Simulation summary

| formula | space group | method | result |
|---|---|---|---|
| HfPtBa2O6 | Fm-3m | r2SCAN meta-GGA | pressure coefficient of the band gap dE_g/dP 27.0 meV/GPa; calculated slope of Eg versus the natural logarithm of volume -4.80 eV; calculated change in the smallest direct energy gap per unit volumetric strain -4.79 eV; inverse volume compressibility 178 GPa |
| Co2Zr5 | C2/c | r2SCAN meta-GGA | absorptive part of the interband relative permittivity at 3 eV 17; absorptive part of the interband relative permittivity at 5 eV 9.5 |
| Bi5Ca3 | I-4m2 | r2SCAN+rVV10 | bulk modulus 43 GPa |
| Pd2Cr | Pnma | r2SCAN meta-GGA | cell volume per atom 15 A^3/atom |
| YNi2P2 | P4/nmm | r2SCAN meta-GGA | bulk modulus 154 GPa |
| Ir3NiSr2Sb4 | P-4m2 | r2SCAN meta-GGA | absorptive part of the interband relative permittivity at 0.5 eV 52; absorptive part of the interband relative permittivity at 0.75 eV 48; absorptive part of the interband relative permittivity at 1 eV 33; absorptive part of the interband relative permittivity at 1.25 eV 24; absorptive part of the interband relative permittivity at 1.5 eV 17; absorptive part of the interband relative permittivity at 2 eV 9.4 |
| InFeCaO4 | Cmcm | HSE06 hybrid DFT | calculated band gap Eg 3.1 eV |
| Cu2Lu | Imma | r2SCAN meta-GGA | ε1 at 633 nm -16; imaginary dielectric function ε2(633 nm) 14 |